Calculated properties

| compound | symmetry | theory | remark | ΔEf [eV atom⁻¹] |
|---|---|---|---|---|
| Nb2W2S7Se | P3m1 | rVV10 | doubtful: it includes the strain energy of another functional's geometry | -0.95 |
| TiPt3Zn2 | P4/mmm | RPA@r2SCAN | doubtful: it includes the strain energy of another functional's geometry | -0.76 |
| Ag3CuSe2 | R32 | r2SCAN | - | -0.11 |
| Ba4Te3S | Pm-3m | optB88-vdW | - | -1.95 |
| monoclinic HfSr2SbO6 | #14 | PBEsol | - | -2.77 |
| tetragonal CrK2Cl2Br2 | #139 | SCAN | - | -1.82 |
| orthorhombic Bi2TiSb | #36 | HSE06 | - | -0.10 |
| triclinic ordered Al0.5Ga1.5Ge2O7 | #1 | r2SCAN | doubtful: it includes the strain energy of another functional's geometry | -2.07 |
| Zr2PdPtGe2 | Pmc21 | PBEsol | - | -1.03 |
| monoclinic ordered Hf0.5Ti0.5RuN | #6 | WC | doubtful: it includes the strain energy of another functional's geometry | -0.65 |
| LiHg2TlTe4 | I-42m | PBEsol+D3(BJ) | - | -0.20 |
| rhombohedral ordered Mg0.5Zn0.5NbPt2 | #166 | HSE06 | doubtful: it includes the strain energy of another functional's geometry | -0.64 |